Task: estimate the rev-vdW-DF2 result for TDMAHf on a bare gold (111) surface (adsorbed as the whole molecule, 0.86 per square nanometre) (remark: the real surface's reconstruction is left out).
Answer: min. d(Hf–Au), adsorbate Hf to surface Au 3.21 Å